LiRh2Sn (space group P6_3/mmc) was studied in r²SCAN, where its largest local moment equals 0.38 μ_B and its magnitude of the spin polarisation of the Fermi-level density of states equals 30 %.
Within r²SCAN, Zr2CoRu (space group Fm-3m) is found to have a largest local moment of 1.52 μ_B, a saturation magnetization of 0.19 T, a magnitude of the spin polarisation of the Fermi-level density of states of 56 % and an energy gain of the FM state over the most stable alternative spin configuration of 26.3 meV per magnetic atom.